Simulation summary

the reaction Al(CH3)2Cl* → Al(CH3)Cl* + CH3* on Al/Co-terminated CoAl(110) precovered with 14.3 Al per nm², 0.91 nm² cell | harmonic transition-state theory on rev-vdW-DF2 (remark: this method missed its lab check on clean surfaces' barriers; it may split as it lands; may be too fast, as any rise to the separated fragments isn't counted) | log10 of the forward rate constant in s⁻¹ (200 °C): 12.5 | log10 of the forward rate constant in s⁻¹ (300 °C): 12.7 | log10 of the forward rate constant in s⁻¹ (400 °C): 12.8
bare monoclinic HfO2(-111), surface Hf atom (bonded to 6 O, and to Br of the adsorbate; 1.3 Å below the adsorbate-free surface's top heavy atom; one of 2 alike) beside reacted Br2 (split into Br (on Hf) and Br (on O)), coverage 0.76 per nm² | HSE06 ΔSCF on r²SCAN+rVV10 geometries (remark: its lab check passed, but had no case like this; other products may be lower; less sure for a transition metal in a compound) | core-level Hf 4f7/2 binding-energy shift (relative to the substrate's own line): 0.11 eV
hydroxylated α-Al2O3(0001) with a bridging OH density of 15.3 nm⁻², gain peak (mostly the O-H stretch of hydrogen-bonded OH bonded to two Al; the higher in wavenumber of 2 such) in the infrared difference spectrum (after less before, reacting groups only, field normal to the surface, 20 cm-1 line width) of the step O-H* + SiPh(OMe)3 → O-SiPh(OMe)2* + MeOH, 1.4 nm² cell | r²SCAN+rVV10 (remark: not checked against measurements; the product may have lower forms) | infrared intensity gained (per cell, as that of one line of the same height): 91 km/mol
SiI3OCH(CH3)2* → SiI2OCH(CH3)2* + I* on the Si/Ti-terminated C54-TiSi2(131) surface (lattice parameters a < b < c) | r²SCAN+rVV10//rev-vdW-DF2 (remark: the same calculation in rev-vdW-DF2 missed its lab check; an adsorbate has partly split; it probably has a faster way to split; the top lies below the separated reactants or products) | activation barrier from the adsorbed reactant: -0.01 eV